Simulation summary

| crystal | symmetry | system | theory | remark | electron band mass [m₀] |
|---|---|---|---|---|---|
| hexagonal InGaO3 | P63/mmc | -3% biaxial strain in the (11-20) plane | LDA | - | 0.22 |
| Ag2ClI | R-3m | - | GGA-PBEsol | - | 0.18 |
| CdZn2Te3 | C2221 | +2.25% biaxial strain in the (100) plane | revPBE+D3 | - | 0.08 |
| Al<sub>2</sub>GaScN<sub>4</sub> | #6 | +1.5% biaxial strain in the (010) plane | revPBE | - | 0.31 |
| TiHfPb<sub>2</sub>O<sub>6</sub> | #123 | - | PBE+rVV10L+U | - | 0.28 |
| SnGeO<sub>2</sub> | #129 | - | LDA | - | 0.29 |
| NaH<sub>2</sub>As<sub>3</sub>O<sub>9</sub> | #2 | +1% biaxial strain in the (001) plane, other dimensions held | GGA-PBEsol | - | 0.51 |
| ZrHgN<sub>2</sub> | #166 | - | GGA-PBE | doubtful: the gap is so narrow that the bands may be inverted | 0.14 |
| Zr<sub>2</sub>SrBaO<sub>6</sub> | #38 | +1.2% biaxial strain in the (001) plane | GGA-PBEsol | doubtful | 0.55 |
| rock-salt strontium telluride | - | +3% biaxial strain in the (001) plane | WC | doubtful | 0.36 |
| Na6ZnS4 | P63mc | - | GGA-PBEsol | - | 0.26 |
| KRbO<sub>8</sub>Br<sub>2</sub> | #160 | - | PBE+D3(BJ) | - | 0.63 |